* C2Nb2V (space group R-3m): r²SCAN net magnetic moment μ 0.0 μB per atom
* Sr2Mn3O8 (space group C2/m): HSE calculated electronic band gap 3.3 eV
* magnesium thioaluminate (MgAl2S4) (space group R-3m): r2SCAN+rVV10 lattice thermal conductivity along the a axis at 300 K from the Boltzmann transport equation with r2SCAN 25.32 W/(m K), κ_lat,b (300 K, BTE, r2SCAN) 25.32 W/(m K), κL along c at 300 K (r2SCAN-BTE) 3.91 W/(m K), phonon MFP at 50% of cumulative κL at 300 K from the Boltzmann transport equation with r2SCAN 59.1 nm, average LTC at 300 K excluding isotope scattering, from r2SCAN Boltzmann transport calculations 18.41 W/(m K), τ_4ph⁻¹/τ_tot⁻¹ for heat-carrying modes (r2SCAN-BTE, T = 300 K) 6.1 %
* Au2Ca7Pd2 (space group Imm2): r²SCAN λep⟨(ħω)²⟩ with the r²SCAN functional 28 meV², Allen–Dynes logarithmic average frequency 8.4 meV
* Co5GeMn6 (space group P3m1), (11-20) surface plane: r²SCAN E_surf 2.2 J/m^2
* C3Mo2Sm2 (space group C2/m), (20-1) surface plane: r²SCAN work function Φ 2.5 eV
* As3CsO8 (space group P-3), (10-10) surface plane: r²SCAN E_surf 0.5 J/m^2
* LiMg3Cu8 (space group R3m): r²SCAN modulus of rigidity 45 GPa, Young's modulus (Y) 117 GPa
* monticellite (calcium magnesium orthosilicate): HSE calculated minimum direct band gap 6.55 eV
* Lu3O6Sc (space group R-3): DD-r2SCANH with spin-orbit coupling calculated electronic band gap 7.0 eV
* Ni2GeO4 (space group Fd-3m), temperature: 300: Boltzmann equation in PBEsol (remark: without scattering by spins) average lattice thermal conductivity at 300 K from the Boltzmann transport equation (PBEsol) 31.27 W/(m K), lattice thermal conductivity along the least conductive direction at 300 K (BTE, PBEsol) 31.27 W/(m K), max/min anisotropy ratio of κ_lat at 300 K from Boltzmann transport calculations using the PBEsol functional 1.00
* zinc-blende GeSi: G0W0 from r2SCAN, with spin-orbit coupling where it matters, averaged at 300 K, over all directions average hole effective mass (G0W0) 0.323 mₑ
* thenardite-type silver sulfate: the Bethe-Salpeter equation for an X-ray absorption spectrum (on r2SCAN's bands) BSE absorption cross-section at the first O K-edge peak 2.91 Mb
* Ge3SiO8 (space group P3221): r2SCANh formation energy from the elements -2.1 eV atom⁻¹
* TiGeO4 (space group Cmmm): an optimally tuned hybrid with spin-orbit coupling calculated electronic band gap 3.4 eV
* SrZn2O3 (space group Immm): Boltzmann equation in r2SCAN Wigner coherence term as a fraction of the total lattice thermal conductivity at 300 K (r2SCAN, Boltzmann transport) 9.72 %, max/min LTC anisotropy at 300 K (DFT-r2SCAN + BTE) 1.21, lowest directional κL at 300 K (r2SCAN, phonon BTE) 4.13 W/(m K), r2SCAN Boltzmann-equation mean phonon linewidth relative to frequency at 300 K 4.98 %, average κL (r2SCAN, 300 K) 4.55 W/(m K)